Zn4In2AsPN8 (space group Pm) by r2SCAN => mean electron mass 0.21 m_e
Ca6SeTe4S (space group C2/m) by PET-OMat-S (machine-learned potential) => energy of formation -1.77 eV/atom